transition-state theory on optB88-vdW//r2SCAN+rVV10 run on TiN(111), with a full layer of O in the places of the next N, and H on one O in three, HfCl4 adsorbed on a full inhibitor layer of trimethoxy(propyl)silane (bound by Si(nPr)(OMe)3 + H* → SiC5H13O2* + CH4O; 1.8 per nm²), 1.62 nm² cell, gas at 10 Pa (remark: not checked against measurements; with estimated vibrations) finished: common logarithm of the fraction of sites occupied by the intact molecule at equilibrium at 250 °C, disregarding reactions = -6.1
r2SCAN run on interstitial O near the interface of amorphous HfO2 on amorphous InGaZnO4, 3.9 Å into the amorphous HfO2 from interface 1, bonded to 3 Hf + 1 O at charge +2, bonded to 3 Hf at charge -2 (remark: one site in one model; a metastable level in HSE06; the glass itself may hold the carrier; not converged with the cell's size; the same calculation in HSE06 missed its lab check) finished: +1/0 trap level above the valence band edge of amorphous InGaZnO4 = 0.92 eV
transition-state theory on rev-vdW-DF2//r2SCAN+rVV10 run on Ru(0001) (clean surface), reaction [C11H19O2]* + Ru(tmm)(CO)3 → [C11H19O2]Ru(tmm)(CO)2* + CO (Ru(tmm)(CO)3 = tricarbonyl(trimethylenemethane)ruthenium) at a full inhibitor layer of 2,2,6,6-tetramethyl-3,5-heptanedione (enol) (bound by Hthd → C11H19O2* + ½ H2; 1.9 per nm²), 1.57 nm² cell, gas at 10 Pa (remark: not checked against measurements; an unconfirmed saddle; with estimated vibrations) finished: log10 of the forward rate constant from the adsorbed state (s⁻¹) at 250 °C = -6.4
HSE06 run on Ge dangling bond with two Ge and one O back bonds near the Ge(001)/Al2O3 interface, 0.3 Å into the Ge from interface 2, the lower (001) face of Ge against Al2O3, total charge 0, reaction: Ge• + H2O → Ge-OH + H (remark: one path at one site in one model; the bonds that change differ from those named; the released atom ends up bonded, not free; not checked against measurements) finished: final-state energy on the reaction path, measured from the unreacted neutral dangling bond and isolated H2O = 0.27 eV
r2SCAN run on InGaZnO4 (indium gallium zinc oxide) (P2/m), interstitial Ag (Ag_i) diffusion, with its cations ordered, path: the lowest for long-range travel along one line, charge +1 (remark: a rival form or path lies close; it may have changed its form; not checked against measurements) finished: energy barrier to migration with the cell volume changed hydrostatically by +1.5% = 0.397 eV, hopping barrier for (001) biaxial strain of -2% = 0.456 eV, activation energy for migration with uniaxial stress along [100] giving +1% strain = 0.249 eV
r2SCAN+rVV10 run on Mo(110) (clean surface), reaction MoCl5 → MoCl4* + Cl* at a full inhibitor layer of butylamine (bound by BuNH2 → C4H10N* + ½ H2; 5.9 per nm²), less one molecule per cell,, 1.54 nm² cell finished: Bader partial charge on the reacting Cl atom in the transition-state structure = -0.66 e
scalar-relativistic PBE0 run on isolated neutral Mg–Cr atom pair, lowest electronic state found, relative to the separate atoms (remark: not checked against measurements) finished: V(r = 1.6 Å) = 7.027 eV, V(r = 1.8 Å) = 3.599 eV, V(r = 2 Å) = 1.670 eV, V(r = 2.2 Å) = 0.587 eV, V(r = 2.4 Å) = 0.012 eV, V(r = 2.6 Å) = -0.262 eV
rev-vdW-DF2 run on an adlayer of EtCp on Al/Co-terminated CoAl(110), 1.6 nm² cell finished: work function at a coverage of 0.6 per nm² = 4.42 eV, mean net charge per adsorbate from Bader analysis, coverage 0.6 per nm² = -1.04 e, work function at a coverage of 1.3 per nm² = 4.05 eV, mean net charge per adsorbate from Bader analysis, coverage 1.3 per nm² = -1.10 e, work function at a coverage of 1.9 per nm² = 3.83 eV, mean net charge per adsorbate from Bader analysis, coverage 1.9 per nm² = -0.88 e
r2SCAN+rVV10 run on Be-doped wurtzite ZnO with Be on 16.7% of cation sites, stress-free, one quasi-random Zn40Be8O48 cell finished: average Bader charge per Zn atom = 1.28 e, average Bader charge per Be atom = 1.76 e, average Bader charge per O atom = -1.36 e
HISS run on interstitial H near the interface of amorphous HfO2 on amorphous InGaZn4O7, 1.1 Å into the amorphous InGaZn4O7 from interface 1, bonded to 1 O at charge +1, bonded to 1 Hf + 1 Zn at charge -1, Fermi level at the VBM of amorphous InGaZn4O7, against H2 molecules (remark: one site in one model; not checked against measurements) finished: ΔEf, charge state +1 = -3.59 eV, ΔEf, charge state -1 = 4.11 eV
ωB97M-V//PBE0-D3(BJ) run on the gas-phase reaction ZnH(NiPr2) → ZnH2 + iPrN=CMe2 (remark: not checked against measurements) finished: single-step barrier height in enthalpy at 298 K = 159.4 kJ mol⁻¹, Gibbs free energy of activation at 298 K and 1 bar (one step) = 161 kJ mol⁻¹, Gibbs free energy of activation at 500 K and 1 bar (one step) = 161 kJ mol⁻¹, Gibbs free energy of activation at 700 K and 1 bar (one step) = 160 kJ mol⁻¹
PBEsol run on CsCl-type RhAl(110) / CsCl-type IrAl(110) junction, listed from the bottom up, strained by up to 0.3%, close-packed rows parallel (remark: the same calculation in r2SCAN missed its lab check; an idealized interface) finished: work of adhesion Wad of the RhAl (lower)/IrAl (upper) interface = 4.24 J/m^2
transition-state theory on r2SCAN+rVV10 run on a-SiO2 with 1.4 free OH/nm², ligand transfer O* + NbCl5 → O-NbCl4* + Cl*, which hands Cl to a top Si atom (originally bonded to 4 O), 1.45 nm² cell (remark: not checked against measurements; a higher saddle may lie on the way; a lower path may exist; one patch of a glass that a learned potential made; the site is in a strained three-membered ring; the surface is metastable, as it has a lower form) finished: log10 r (r in s⁻¹ per free site) from the gas phase at 1 Torr, 150 °C = 0.3, log10 r (r in s⁻¹ per free site) from the gas phase at 1 Torr, 250 °C = 0.3, log10 r (r in s⁻¹ per free site) from the gas phase at 1 Torr, 350 °C = 0.3, log10 of the kinetic constant in s⁻¹ for the adsorbed molecule passing over the barrier at 150 °C = 2.0, log10 of the kinetic constant in s⁻¹ for the adsorbed molecule passing over the barrier at 250 °C = 4.0, log10 of the kinetic constant in s⁻¹ for the adsorbed molecule passing over the barrier at 350 °C = 5.3
scalar-relativistic MP2 run on isolated neutral Sn–Ba atom pair, lowest electronic state found, relative to the separate atoms (remark: not checked against measurements) finished: V(r = 2.8 Å) = -0.757 eV
r2SCAN-D4//ωB97X-D3(BJ) run on the gas-phase dissociative ionization e⁻ + GeF2Br2 → GeFBr2 + F⁺ + 2 e⁻ (remark: not checked against measurements) finished: thermodynamic energy threshold E_thr at 0 K = 22.49 eV
rev-vdW-DF2 run on SiH3Cl* on Si-terminated PtSi(011) (setting with b < a < c) (remark: this method missed its lab check on binding energies) finished: harmonic ΔG_ads at 200 °C, 10 Pa = 0.76 eV, harmonic ΔG_ads at 300 °C, 10 Pa = 0.97 eV, harmonic ΔG_ads at 400 °C, 10 Pa = 1.18 eV
rev-vdW-DF2 on r2SCAN+rVV10 geometries run on Fe single atom on pristine 1T-phase HfS2 monolayer, free-standing (remark: the same calculation in r2SCAN+rVV10 missed its lab check; may not be converged) finished: transition-state energy for penetration relative to the free atom = -0.99 eV
r2SCAN-D4//ωB97X-D3(BJ) run on gas-phase dissociative ionization e⁻ + SiH2(NEt2)2 → SiH(NEt2)2 + H⁺ + 2 e⁻ (remark: not checked against measurements) finished: thermodynamic energy threshold E_thr at 0 K = 17.31 eV
PBEsol run on atom of chlorine replacing scandium at the coincidence interface joining the (111) face of Al3Sc to the (0001) face of titanium, one solute atom per 0.87 nm², matched at 1:4 surface cells, rotated by 0°, Ti strained by -1.6% and -1.6% (remark: the same calculation in r2SCAN missed its lab check; an idealized interface, with no sites tried inside the Ti; the conductor would break within itself first) finished: Rice-Wang strengthening energy per solute atom (positive = strengthening, negative = embrittling), solute remaining on the Ti surface = -1.23 eV
ωB97X-D3(BJ) run on gaseous AlH(SH)⁻, singlet, anion of: hydrido(sulfanyl)aluminium finished: Hirshfeld charge q(Al) = -0.31 e, Hirshfeld partial charge on the terminal hydrogen bound to the central aluminum = -0.27 e, sum of Hirshfeld atomic charges over the SH fragment = -0.42 e
r2SCAN+rVV10 run on clean (10-10) face of AlN, reaction In(CH3)3(g) → In(CH3)2* + CH3* (dissociative adsorption; In(CH3)2 goes to the N atom and CH3 to the Al atom) at two bonded surface atoms (bare Al and bare N), 1.23 nm² cell finished: zero-point energy correction to the reaction energy from the separated reactants to the product = 0.05 eV
optB88-vdW//r2SCAN+rVV10 run on Cu(111) (clean surface), reaction PhNMe2 → C8H10N* + H* (by C-H scission; PhNMe2 = N,N-dimethylaniline), 0.88 nm² cell (remark: r2SCAN+rVV10 missed its lab check on barriers) finished: surface reaction barrier starting from the adsorbed state = 1.17 eV, TS energy relative to separated reactants = 0.08 eV
RPBE run on grain-boundary diffusion of the Al self-interstitial atom in CsCl-type IrAl along the Σ3 (112) symmetric [1-10] tilt boundary (remark: not checked against measurements; a path might leave an antisite behind; may depend on the cell's width) finished: migration energy barrier in the [11-1] direction = 1.12 eV, excess migration barrier over bulk for the easiest direction = 0.41 eV, migration barrier in the easiest direction minus the bulk's, plus the segregation energy = -2.50 eV
HSE06 ΔSCF run on HfO2 layer on the (001) surface of silicon, O atom (bonded to 3 Hf at 2.01 to 2.18 Å; 3.7 Å from the defect's centre; 3.1 Å into the amorphous HfO2 from the interface) at an O vacancy (charge +1; spin moment 1 μB; 0.9 Å into the amorphous HfO2 from the interface) in a stack (remark: atoms' shifts narrowly missed their lab check; one small model of the interface; the mean of any spin-split line) finished: O 1s core-electron binding energy shift (ΔCEBE), zeroed at the interior average of the amorphous HfO2 film without the defect = 0.31 eV